Rh$_{9}$ScZr$_{2}$ (P4/mmm) by DFT (r2SCAN) -> shortest Rh–Rh distance 2.76 Å, d$_{NN}$(Sc–Rh) 2.76 Å, d$_{NN}$(Zr–Rh) 2.77 Å
FeMn$_{2}$N$_{2}$ (I4/mmm) by DFT (r2SCAN) -> average net Bader charge per Mn atom 1.32 e, average net Bader charge per Fe atom 0.54 e, average net Bader charge per N atom -1.58 e
Cl$_{2}$Nb$_{2}$O$_{7}$Pr$_{2}$ (C2/m) by DFT (r2SCAN) -> electron DOS mass m$_{de}$ 5.9 m_e, N$_{c}$ at 300 K 3.6e+20 cm⁻³, spacing of the two lowest CBs 0.23 eV, hole effective mass m$_{p}$* 2.7 m_e, effective hole mass for density of states calculations 5.4 m_e, effective density of states at the valence band edge at 300 K 3.1e+20 cm⁻³
Y2Cu6Ga (P-3m1) by DFT (r2SCAN) -> ρλ along the worst axis 16.0 ×10⁻¹⁶ Ω m²
AgBa$_{3}$Tl$_{2}$ (Cmmm) by DFT (r2SCAN) -> thallium 6p occupation number per atom 2.6, occupied Tl 6p band centre relative to E$_{F}$ -1.02 eV
CrGa$_{3}$Ge$_{2}$Y$_{3}$ (P$\bar{6}$2m) by DFT (r2SCAN) -> density of states at the Fermi level 0.21 per eV per atom
As2CrCsO7 (P21/c, No. 14) by hybrid DFT (HSE06) -> largest unsigned sphere-projected magnetic moment among chromium sites 2.45 Bohr magnetons
BaSn(PO4)2 (P-3) by DFT (r2SCAN) -> barium 5p occupation number per atom 6.0, barycentre of the filled part of the Ba 5p band referenced to the valence band edge E$_{v}$ -10.17 eV, tin 5s occupation number per atom 0.6, barycentre of the filled part of the Sn 5s band referenced to the valence band edge E$_{v}$ -8.25 eV, tin 5p occupation number per atom 0.9, barycentre of the filled part of the Sn 5p band referenced to the valence band edge E$_{v}$ -5.82 eV